| Compound | Case | Theory | Remark | Result |
|---|---|---|---|---|
| SiO2 (amorphous, free surface OH: 1.4 nm⁻²) | etch step (*O)2SiF2 + HF(g) + NH3(g) → (*O)SiF3 + *OH + NH3(g) (HF breaking the Si-O back bond, with NH3 as the proton's relay; once the site has reacted with 1 HF), at the Si that starts bonded to F at 1.58, F at 1.58, O at 1.59 and O at 1.60 Å, whose 1.60 Å bond breaks, 1.45 nm² cell | HSE06-D3(BJ)//r2SCAN+rVV10 | r2SCAN+rVV10 missed its lab check on barriers; a better way to the gas may need less; a higher saddle may lie on the way; no saddle was found; one patch of a glass that a learned potential made; one site of one small amorphous model; the surface is metastable, as it has a lower form | activation barrier (from the start of the path) 1.06 eV |
| β-Si3N4(0001) functionalized with 6.0 NH2 and 6.0 NH per square nanometer | reaction N-Zr(C5H5)(NH2)2* + NH3 → N-Zr(NH2)3* + CpH (co-reactant's ligand exchange; following N-H* + ZrCp(NMe2)3 → N-Zr(C5H5)(NMe2)2* + HNMe2 and then N-Zr(C5H5)(NMe2)2* + NH3 → N-Zr(C5H5)(NH2)(NMe2)* + HNMe2 and then N-Zr(C5H5)(NH2)(NMe2)* + NH3 → N-Zr(C5H5)(NH2)2* + HNMe2; the grafted Zr is bonded to one NH of the surface), 1.50 nm² cell | HSE06-D3(BJ)//r2SCAN+rVV10 with a CCSD(T) cluster correction | r2SCAN+rVV10 missed its lab check on barriers; a higher saddle may lie on the way | activation barrier (from the adsorbed state) 2.30 eV; transition-state energy (relative to the separated reactants) 1.54 eV; reverse barrier (from the adsorbed products) 0.65 eV |